α-Al2O3 (space group R-3c, #167), Ca incorporated on the Al sublattice neighboring F incorporated on the O sublattice, charge +2, spin 1, about C1 symmetry, nucleus: Ca with 1 F at 2.10 Å and 5 O at 2.14 to 2.28 Å, part of the defect, 4.06 Å from the atom with the most spin by PBEsol on HSE06 geometries (remark: the isotropic part lacks core polarization) -> isotropic hyperfine coupling constant a_iso of ⁴³Ca -8.09 MHz, anisotropic ⁴³Ca hyperfine constant b (A∥ = a + 2b) 1.81 MHz
baddeleyite-type HfO2, Ca incorporated on the Hf sublattice, charge -1, spin 1/2, about C1 symmetry, nucleus: Ca with 7 O at 2.20 to 2.41 Å, part of the defect, 2.28 Å from the atom with the most spin by r2SCAN on HSE06 geometries (remark: this charge is never the stable one; the isotropic part lacks core polarization) -> isotropic hyperfine coupling constant a_iso of ⁴³Ca 2.36 MHz, anisotropic ⁴³Ca hyperfine constant b (A∥ = a + 2b) -0.25 MHz